Computed values

According to PBEsol, Co6CdHg2Si3 (Cmmm) has a formation energy per atom of -0.24 eV atom⁻¹. At the PBEsol level, Pd3Zn (Imm2) shows a formation energy per atom of -0.30 eV atom⁻¹. According to HSE06, hexagonal B5GaN4P2 (P-6m2) (remark: doubtful: it includes the strain energy of another functional's geometry) has a formation energy per atom of 0.13 eV atom⁻¹. According to MS-PBEl, orthorhombic CuNiPd4Sn2 (Pmmm) (remark: doubtful: it includes the strain energy of another functional's geometry) has a formation energy per atom of -0.40 eV atom⁻¹. At the rMS-RPBEl level, trigonal Au3Ni6PdSn2 (P-3m1) (remark: doubtful: it includes the strain energy of another functional's geometry) shows a formation energy per atom of -0.09 eV atom⁻¹. According to BLYP, trigonal Cl6HgRbTl (P312) has a formation energy per atom of -1.09 eV atom⁻¹. At the PET-MAD-S 1.6 (machine-learned potential) level, triclinic HgMg3S6Zn2 (P1) (ordered P1 structure with 50% unlike-atom pairs) shows a formation energy per atom of -1.20 eV atom⁻¹. At the rSCAN level, cubic AlPd3 (Pm-3m) (remark: doubtful: it includes the strain energy of another functional's geometry) shows a formation energy per atom of -0.61 eV atom⁻¹.